DFT results

According to VASP (PBEsol with hybrid band edges), a solid solution of 40 mol% BAs in BP, Si-doped at a level of 10^17.65 cm⁻³, grown under hydrogen (10^−3 bar, 900 °C, anion share 0) and thermally annealed at 575 °C has a log₁₀(p/cm⁻³) of 17.51, a log10 of the solid solubility limit in atoms/cm³ of 18.67 and a chemical-potential supersaturation of -0.454 eV.
According to r2SCAN, the (11-22) surface of Ta6CN2 (P-31m) has a surface energy per unit area of 3.22 J/m^2.
At the r2SCAN level, potassium bismuth copper sulfide (KBi$_2$CuS$_4$) (R3m) shows a density of 5.50 g cm⁻³, an energy relative to competing phases of 39 meV/atom and a cohesion energy of 3.25 eV/atom.
According to r2SCAN, YbCu (Pnma) has a net magnetization of 0.00 μB/atom.